With RPBE//rev-vdW-DF2, we obtain for CH3C(O)CHC(CH2)O(ads) on Si-precovered Ru(0001) with an Si areal density of 15.7 × 10^14 cm⁻² (A = 1.59 nm²) (remark: the same calculation in rev-vdW-DF2 missed its lab check on clean surfaces; the search may have missed a lower arrangement of the layer; the clean surface's cell may differ in width) a shift in adsorption energy vs. the clean surface (positive if weaker) of -0.62 eV.

With rev-vdW-DF2, we obtain for PF3 adsorbed on Mo(110) precovered with 4.6 N per nm² (1.75 nm² cell) (remark: this method missed its lab check on clean surfaces; the search may have missed a lower arrangement of the layer; the clean surface's cell may differ in width) a shift in adsorption energy vs. the clean surface (positive if weaker) of -0.05 eV.